Computed values

Formula	Space group	Case	Functional	Remark	Result
rhombohedral AlF₃	-	point defect Agᵢ	r2SCAN with HSE06 band edges	a lower state may be missing; less sure for a partly filled d or f shell; an unsure finite-size correction; the carriers may be the host's own; a charge may not be stable; the host's gap may be too narrow	ε(2+/+) − Ev 1.32 eV; Ec − ε(2+/+) 9.19 eV
ferroelectric orthorhombic HfO₂	-	C_O–Ta_Hf complex, ground-state structure at each charge state q	HSE06	its two charges lie on unlike sites or axes; not checked against measurements	ε(3+/-) − Ev 2.85 eV; pressure derivative of the (+3/-1) level position above the valence-band maximum -2 meV/GPa; linear pressure coefficient of E_CBM − ε(+3/-1) 11 meV/GPa
Ti adatom on freestanding monolayer 2H-WSe₂ under 4% biaxial tensile strain	-	-	r2SCAN+rVV10 + spin-orbit coupling	depends on the cell's size; the same atoms are lower as another defect; such values missed their lab check	acceptor ionization energy (0/-) 1.17 eV; Ec − ε(0/-) -0.20 eV; (0/-1) charge transition level relative to the vacuum level -4.10 eV
4H-SiC	-	C_Si–C_Si complex, ground-state structure at each charge state q	r2SCAN	the pair may not be bound; not checked against measurements	ε(+/0) − Ev 0.02 eV; pressure derivative of the (+1/0) level position above the valence-band maximum -25 meV/GPa; linear pressure coefficient of E_CBM − ε(+1/0) 27 meV/GPa
Pb₂ZrTiO₆	No. 160	point defect Rh_Ti	DD-RSH-CAM	less sure for a partly filled d or f shell; the carriers may be the host's own; a charge may not be stable	ε(-/2-) − Ev 3.31 eV; Ec − ε(-/2-) 1.10 eV; ε(2-/3-) − Ev 3.97 eV; Ec − ε(2-/3-) 0.45 eV
ZnInGaO₄	No. 160	point defect Ir_Ga	HSE06	spin-orbit coupling matters here, and is left out; less sure for a partly filled d or f shell; a charge may not be stable; the carriers may be the host's own; the host's gap may be too narrow	ε(3+/2+) − Ev 0.05 eV
P on Cl's site in free-standing monolayer ZrNCl (β)	-	-	HSE06	such values missed their lab check	acceptor ionization energy (0/-) 2.49 eV; Ec − ε(0/-) 0.41 eV; (0/-1) charge transition level relative to the vacuum level -4.94 eV; ε(-/2-) − Ev 2.91 eV; Ec − ε(-/2-) -0.02 eV; (-1/-2) charge transition level relative to the vacuum level -4.51 eV
In3AlAs4	P-43m	Ag on In's site, an ordered alloy	G0W0@r2SCAN + r2SCAN+rVV10 relaxation energies	spin-orbit coupling matters here, and is left out; less sure for a partly filled d or f shell; a charge may not be stable; not converged with the cell's size; not checked against measurements	ε(-/2-) − Ev 0.81 eV
baddeleyite (ZrO₂)	-	point defect Cd_Zr, net magnetization 1 μB (q = +1), 0 μB (q = 0)	HISS	the same atoms are lower as another defect; the host itself traps this carrier about as well; this method missed its lab check	ε(+/0) − Ev 1.20 eV; donor ionization energy (+/0) 4.94 eV
interstitial Ca atom in borosilicate glass with a B:Si ratio of 4:15	-	mean over the most stable site of each cell	DD-PBE0 on r2SCAN geometries	not checked against measurements; the glass is a bond-switching model	ε(2+/0) − Ev 6.45 eV
quartz (SiO₂)	No. 154	As_Si–Zr_Si complex, net magnetization 0 μB (q = +1), 1 μB (q = 0)	r2SCAN	one charge is never the lowest (negative U); this method missed its lab check	ε(+/0) − Ev 3.28 eV; donor ionization energy (+/0) 3.33 eV
CaF2	Fm-3m	vacancy of Ca, net spin 1 μB at charge -1 and 0 μB at charge -2	HISS	this method missed its lab check	ε(-/2-) − Ev 2.39 eV; Ec − ε(-/2-) 8.21 eV
Ir_i in amorphous Al₂SiO₅	-	mean over the most stable site of each cell	r2SCAN	not checked against measurements; a learned potential made the glass	ε(3+/2+) − Ev 0.69 eV; ε(2+/+) − Ev 1.07 eV; ε(+/0) − Ev 2.15 eV; acceptor ionization energy (0/-) 2.88 eV
α-Al₂O₃	-	C_Al–Cl_O complex, ground-state structure at each charge state q	HSE06	not checked against measurements	ε(2+/+) − Ev 4.11 eV; pressure derivative of the (+2/+1) level position above the valence-band maximum -26 meV/GPa; linear pressure coefficient of E_CBM − ε(+2/+1) 77 meV/GPa
zinc-blende CdTe	F-43m	vacancy of Te next to interstitial H, in its lowest form at each charge	HSE06	the pair may not be bound; not checked against measurements	ε(3+/+) − Ev 0.09 eV; pressure derivative of the (+3/+1) level position above the valence-band maximum -197 meV/GPa; linear pressure coefficient of E_CBM − ε(+3/+1) 283 meV/GPa
cubic Y₂O₃	-	Ge_Y–Oᵢ complex, ground-state structure at each charge state q	r2SCAN	not checked against measurements	ε(2+/+) − Ev 0.02 eV; pressure derivative of the (+2/+1) level position above the valence-band maximum -14 meV/GPa; linear pressure coefficient of E_CBM − ε(+2/+1) 41 meV/GPa
single Ge impurity in phosphosilicate glass at 1 P : 8 Si	-	mean over the most stable site of each cell	r2SCAN+rVV10 on r2SCAN geometries	not checked against measurements; the glass is a bond-switching model	ε(2+/0) − Ev 2.33 eV
orthorhombic Sb₂Se₃	No. 62	point defect Pdᵢ	G0W0@r2SCAN + r2SCAN+rVV10 relaxation energies	a lower state may be missing; less sure for a partly filled d or f shell; a charge may not be stable; not converged with the cell's size; not checked against measurements	ε(4+/2+) − Ev 0.20 eV
bixbyite In2O3	Ia-3	Te on O's site, net spin 0 μB at charge +6 and 1 μB at charge +5, in a metastable form at charge +6	r2SCAN	it has rearranged away from the named sites; a lower state was found; one charge is never the lowest (negative U); an unsure charge correction; this method missed its lab check	ε(6+/5+) − Ev 0.52 eV; Ec − ε(6+/5+) 1.15 eV
InAl3As4	P-43m	Ru on Al's site, an ordered alloy	HSE06	less sure for a partly filled d or f shell	ε(+/0) − Ev 0.69 eV; donor ionization energy (+/0) 1.46 eV; acceptor ionization energy (0/-) 1.40 eV; Ec − ε(0/-) 0.75 eV
GaN	-	As_N–F_N complex, net magnetization 1 μB (q = +1), 0 μB (q = 0)	r2SCAN	one charge is never the lowest (negative U); this method missed its lab check	ε(+/0) − Ev 1.42 eV; donor ionization energy (+/0) 0.95 eV
one Pt interstitial in carbon-doped oxide (SiCOH) with one in four bridges being CH₂	-	mean over the most stable site of each cell	HSE06 on r2SCAN geometries	not checked against measurements; the glass is a bond-switching model	ε(2+/+) − Ev 0.90 eV; ε(+/0) − Ev 1.32 eV; acceptor ionization energy (0/-) 5.19 eV
zinc-blende BP	No. 216	point defect Arᵢ	r2SCAN with HSE06 band edges	the carriers may be the host's own; a lower state may be missing	ε(+/0) − Ev 0.86 eV; donor ionization energy (+/0) 1.10 eV
B-Ta2O5	C2/c	Ti on Ta's site	G0W0@r2SCAN + r2SCAN relaxation energies	less sure for a partly filled d or f shell; the host's gap is unsure; not converged with the cell's size; not checked against measurements	ε(+/-) − Ev 0.90 eV
ordered Ga₀.₁₂₅Al₀.₈₇₅N	No. 8	point defect C_Al, ordered-alloy cell, site 4b, N coordination number 4, mean interatomic distance to these N atoms 1.89 Å	G0W0@r2SCAN + r2SCAN relaxation energies	a charge may not be stable; an unsure finite-size correction; the host's gap may be too narrow; not converged with the cell's size; not checked against measurements	ε(2-/3-) − Ev 5.42 eV
yttrium aluminum garnet (Y₃Al₅O₁₂)	-	point defect C_O	DD-RSH-CAM	an unsure finite-size correction; the host's gap may be too wide	ε(6+/4+) − Ev 2.97 eV; Ec − ε(6+/4+) 5.11 eV
cristobalite-like GeSe₂	No. 122	point defect La_Ge	HSE06	less sure for a partly filled d or f shell; the host's gap may be too narrow; not checked against measurements	ε(+/-) − Ev 0.97 eV; Ec − ε(+/-) 1.47 eV
diamond cubic Si	Fd-3m	Ge on Si's site next to interstitial N, net spin 1 μB at charge 0 and 0 μB at charge -1, in a metastable form at charge -1	r2SCAN	one charge would lose its carrier to a band; this method missed its lab check	acceptor ionization energy (0/-) 0.78 eV; Ec − ε(0/-) -0.01 eV
ZrSiO4	I41/amd	Li on Si's site	HSE06	not converged with the cell's size; the carriers may be the host's own; a charge may not be stable; the host's gap may be too narrow	ε(3+/2+) − Ev 0.42 eV; Ec − ε(3+/2+) 6.04 eV
GeAsSe	No. 52	point defect Siᵢ	G0W0@r2SCAN + r2SCAN+rVV10 relaxation energies	a lower state may be missing; the guest may have taken a host atom's site; a charge may not be stable; not converged with the cell's size; not checked against measurements	acceptor ionization energy (0/-) 1.83 eV
bixbyite Sc₂O₃	-	F_O–F_O complex, ground-state structure at each charge state q	HSE06	not checked against measurements	acceptor ionization energy (0/-) 5.40 eV; pressure derivative of the (0/-1) level position above the valence-band maximum 15 meV/GPa; linear pressure coefficient of E_CBM − ε(0/-1) -7 meV/GPa
interstitial Ti atom in a-SiOₓ (x = 1.5)	-	mean over the most stable site of each cell	r2SCAN+rVV10 on r2SCAN geometries	not checked against measurements; the glass is a bond-switching model; charge or spin leaves the guest in some cells	ε(2+/+) − Ev 0.69 eV; ε(+/0) − Ev 1.61 eV